Computed values

Formula	Space group	Case	Functional	Remark	Result
Ca2AuO2Cl	#166	-1% biaxial strain in the (0001) plane	LDA	-	energy relative to the unstrained structure 1.521 meV/atom; average of the two in-plane principal stresses (tension taken as positive) -1.391 GPa
Bi3Sb2S2	#12	-	PET-OMAD-S (machine-learned potential)	without LO-TO splitting	highest Γ-point phonon frequency 237 1/cm
Zr2VCo2Cu	#1	-	PET-OMat-S (machine-learned potential)	-	arithmetic mean of the Voigt and Reuss shear moduli 62.25 GPa; modulus of elasticity (Hill average) 163.7 GPa; maximum zone-centre phonon frequency ω_max of the modelled cell 306.4 1/cm; E − E(C2/m ordering) 3.040 meV/atom; VRH Poisson's ratio 0.315; longitudinal wave velocity of the polycrystalline aggregate 5.431 km/s
3R-LaCuO2	-	-	r2SCAN0	-	calculated direct band gap 5.069 eV
TaNb2ZrS8	#187	-	r2SCAN+D3(BJ)	-	electronic density of states near the Fermi level (within about 0.4 eV) 0.531 states/eV per atom
Ag2TiN2	P-3m1	-	r2SCAN	-	electronic density of states near the Fermi level (within about 0.2 eV) 0.237 states/eV per atom; arithmetic mean of the Voigt and Reuss shear moduli 51.78 GPa; modulus of elasticity (Hill average) 140.0 GPa; elastic constant C11 293.2 GPa; elastic constant C12 109.0 GPa; elastic constant C13 102.2 GPa
LaRu2Zn2C	#123	-	PBEsol	-	elastic constant C33 240.2 GPa; elastic constant C44 75.62 GPa; VRH Poisson's ratio 0.259; longitudinal wave velocity of the polycrystalline aggregate 5.774 km/s; transverse wave speed cT in a polycrystalline solid 3.293 km/s; Debye temperature from elastic constants 437.6 K
MgYRh2Sn2	#164	on the lattice of MgYRh2Ge2	PBEsol	-	electronic density of states near the Fermi level (within about 0.2 eV) 0.412 states/eV per atom; arithmetic mean of the Voigt and Reuss shear moduli 66.48 GPa; modulus of elasticity (Hill average) 177.1 GPa; elastic constant C11 325.7 GPa; elastic constant C12 154.8 GPa; elastic constant C13 127.4 GPa